PBEsol predicts that Mn at a Si site of the [001] Σ5 (310) symmetric tilt grain boundary in C1 (CaF2-type) CoSi₂ (one impurity atom per 0.89 nm²) (remark: not checked against measurements) has a segregation energy from a substitutional site in bulk CoSi2 (negative if bound) (most stable site) of -0.47 eV.
RPBE predicts that Al substituting for Co at the coincidence interface of Si-terminated CoSi2(111) with N-terminated wurtzite AlN(000-1) (1 solute per 1.10 nm², 9:13 surface unit cell match, twist angle 13.9°, AlN strain 0.7% and 0.7%) (remark: not checked against measurements; an idealized interface, with no sites tried inside the AlN) has a segregation energy from a substitutional site in bulk CoSi2 (negative if bound) (most stable site) of -1.95 eV.
rev-vdW-DF2 gives C-substituted Si site at the coincidence heterointerface of Si-terminated CoSi₂(111) with two-layer graphene (one solute per 1.10 nm² of interface, 3:7 surface-cell match, rotation angle 10.9°, graphene under 0.1% and 0.1% in-plane strain) (remark: not checked against measurements; an idealized interface, with no sites tried inside the graphene) a segregation energy from a substitutional site in bulk CoSi2 (negative if bound) (most stable site) of -0.56 eV.